Task: estimate the RPBE on r²SCAN geometries result for Mn<sub>i</sub> diffusion in titanium (space group P6<sub>3</sub>/mmc, no. 194) (remark: the same calculation in r2SCAN missed its lab check).
Answer: maximum saddle-point energy along the path, referenced to the guest atom on a substitutional site 1.26 eV

Q: What does RPBE on r²SCAN geometries give for Ru<sub>i</sub> diffusion in tantalum (space group Im-3m, no. 229) (remark: the same calculation in r2SCAN missed its lab check; a lower path may be missing)?
A: The maximum saddle-point energy along the path, referenced to the guest atom on a substitutional site is 4.38 eV.